DFT results

Compound; Space group; Case; Theory; Cleavage energy [J/m2]
gamma-InSe; -; ultrathin sheet, 2-layer slab; PBE+D3; 0.30
HfZrS4; C2/m; sheet, 2 layers; PET-OMAD-S+D3(BJ) (machine-learned potential); 0.71
1T-HfS2; P-3m1; sheet, 1 layer; PBE+D3(BJ); 0.40
SiSSe; P3m1; sheet, 3 layers; r2SCAN+D3(BJ); 0.35
BiSb₃SeTe₅; Cm, #8; ultrathin sheet, 3-layer slab; PET-OMat-S+D3(BJ) (machine-learned potential); 0.42
GeSb₂Se₂Te₂; R3m, #160; ultrathin sheet, 2-layer slab; optB88-vdW; 0.43
ordered GaTe₀.₅Se₀.₅; R3m, #160; ultrathin sheet, 3-layer slab; PET-OMAD-S+D3(BJ) (machine-learned potential); 0.53
3R-GaSe; -; ultrathin sheet, number of layers: 1; SevenNet-0+D3(BJ) (machine-learned potential); 0.31
ZnGe₂SiTe₂; R3m, #160; ultrathin sheet, number of layers: 1; DFT (LDA); 0.46
PbHgTe₂; R3m, #160; ultrathin sheet, 2-layer slab; PBE+D3(BJ); 0.37
MoReS₂Se₂; Cm, #8; ultrathin sheet, number of layers: 1; PBE+D3(BJ); 0.60
CdCl2-type NiCl₂; -; ultrathin sheet, 3-layer slab; rev-vdW-DF2; 0.25
WSSe; R3m; sheet, 4 layers; PET-OMat-S+D3(BJ) (machine-learned potential); 0.58
Sb₄SeSTe₄; Pm, #6; ultrathin sheet, 2-layer slab; optB88-vdW; 0.37
SnPt₂S₃Se₃; Cm, #8; ultrathin sheet, 2-layer slab; PBE+D3(BJ); 0.49
ordered InSe₀.₅S₀.₅; R3m, #160; ultrathin sheet, 2-layer slab; PBE+D3(BJ); 0.30